DFT results

Cmcm BaPd(010) on F-43m CdTe(110)
functional: r2SCAN+rVV10 with HSE06 band edges
remark: this method failed a lab check: a barrier's change between two metals on one substrate
Schottky barrier Φ_n: 0.231 eV
Schottky barrier Φ_p: 1.06 eV

P-3m1 Co2AlSi2(01-11) on P4mm BaTiO3(100)
functional: r2SCAN+rVV10 with HSE06 band edges
remark: this method failed a lab check: a barrier's change between two metals on one substrate
Schottky barrier Φ_n: 0.101 eV
Schottky barrier Φ_p: 3.18 eV

Rh(001) on Zr-ended CaZrO3(010) (orthorhombic perovskite structure)
functional: r2SCAN+rVV10 with HSE06 band edges
Schottky barrier Φ_n: 2.74 eV

Im-3m Ta(110) on P3121 Te(10-10)
functional: r2SCAN+rVV10 with HSE06 band edges
remark: this method failed a lab check: a barrier's change between two metals on one substrate
Schottky barrier Φ_n: 0.423 eV
Schottky barrier Φ_p: -0.0115 eV